Computed values

Compound, Space group, Case, Functional, Remark, Result
Ag2HgSnS2Se2, "Amm2, No. 38", -, r2SCAN, doubtful, median optical excitation energy 3.295 eV
Ca4HfPtO8, "P2/m, No. 10", -4.5% biaxial strain parallel to (010), PBEsol, -, median optical excitation energy 7.503 eV; E(ε) − E(0) 47.11 meV per atom; direction-averaged in-plane stress σ_ip (positive for tension) -13.61 GPa
MgSb2O6, "C2/m, No. 12", -, PBEsol, -, median optical excitation energy 8.051 eV
rhombohedral double perovskite Ba2BiSbO6, -, -1% biaxial strain parallel to (0001), PBEsol, -, median optical excitation energy 6.780 eV; E(ε) − E(0) 2.313 meV per atom; direction-averaged in-plane stress σ_ip (positive for tension) -2.197 GPa
LiLuH4, "I4_1/a, No. 88", -, PBEsol, -, median optical excitation energy 5.999 eV; hole eff. mass (directional harmonic avg.) 0.734 m0
PbSnMgTe3, "C2/c, No. 15", "ordered, space group C2, 71% unlike pairs", PBEsol, doubtful: a label or description may not fit the structure that was computed, median optical excitation energy 1.962 eV; ΔE relative to the Imm2 configuration -2.493 meV per atom
Cd3SnSi2O8, "C2/m, No. 12", -, PBEsol, -, median optical excitation energy 6.420 eV; hole eff. mass (directional harmonic avg.) 4.328 m0
SrTa2O6, P4/mmm, -, HSE06+BSE, -, median optical excitation energy 6.560 eV
CdPbSeTe, "P4/nmm, No. 129", -, MS-B86bl, -, median optical excitation energy 2.264 eV
SnPbSeTe, "P4/nmm, No. 129", -, TASK, -, median optical excitation energy 2.304 eV
ZnTe, "P4_2/mnm, No. 136", -, PBEsol, -, median optical excitation energy 4.212 eV
Ba3GeS4, "P4/mmm, No. 123", -, LDA, -, median optical excitation energy 3.703 eV
RbMgBiCl6, "P312, No. 149", at 1.5 gigapascals, r2SCAN, -, median optical excitation energy 9.166 eV
Rb2KCu3Sb2, R-3m, -, PBEsol, -, median optical excitation energy 2.981 eV
SiSn, F-43m, -, B3LYP, doubtful: the result may have an error that comes from the set-up or the analysis, median optical excitation energy 4.008 eV
monoclinic SrBiO3, -, +1.5% biaxial strain parallel to (010), PBEsol, -, median optical excitation energy 2.791 eV; E(ε) − E(0) 3.633 meV per atom; direction-averaged in-plane stress σ_ip (positive for tension) 2.678 GPa
Y2Sc2InN5, "Imm2, No. 44", -, r2SCAN, -, median optical excitation energy 5.358 eV
Ca2TeSe2, "I4/mmm, No. 139", fixed Ba2TeSe2 cell, r2SCAN, -, median optical excitation energy 3.900 eV
La2PbHfO6, "R3, No. 146", fixed La2PbTiO6 cell, r2SCAN, -, median optical excitation energy 7.802 eV
Ba5BiPO2, "Cm, No. 8", -, PBEsol, -, median optical excitation energy 2.970 eV
K2LiScBr6, "P4/mbm, No. 127", -, M06, -, median optical excitation energy 10.15 eV
perovskite CdTiO3, "Pnma, No. 62", uniaxial [001] strain of +1.6%, PBEsol, -, median optical excitation energy 4.635 eV; E(ε) − E(0) 1.948 meV per atom; uniaxial stress (tension positive) 3.772 GPa
MgTe, "F-43m, No. 216", uniaxial [111] strain of -4.5%, LDA, -, median optical excitation energy 4.857 eV; E(ε) − E(0) 9.027 meV per atom; uniaxial stress (tension positive) -1.883 GPa
tetragonal LiLuF4, -, -, PBEsol, -, median optical excitation energy 12.33 eV